First-principles data

Calculations on an O atom (bonded to 2 Ga and 1 Zn; 3.23 Å from the defect) at an O vacancy holding one H (charge +1; as H on metal; the missing O was bonded to 1 In and 3 Zn; nearest metals Zn at 1.9 Å, Zn at 1.9 Å, Zn at 2.3 Å, In at 2.4 Å and Ga at 3.6 Å) in amorphous phase of InGaZnO4 (270 K/ps quench) with LAK on r²SCAN geometries (remark: such values missed their lab check; a learned potential made the glass) yield a quadrupole coupling C_Q of ¹⁷O of 5.18 MHz.